DFT results

formula	symmetry	method	result
Ti4C3Bi	R-3m	DFT-r2SCAN	square root of the Fermi-surface average of v_F² 3.99 10⁵ m/s; unscreened plasma frequency along a 4.43 eV; plasma energy along the b direction 4.43 eV; ωp,c 1.89 eV
Hf₂MoAl₃(101̄1)	No. 194	DFT-r2SCAN	E_vac − EF 3.89 eV
ScPt₂(114)	No. 141	DFT-r2SCAN	surface energy γ 1.87 J/m²
Fe₆CoAl	No. 166	DFT-r2SCAN	bulk modulus 174 GPa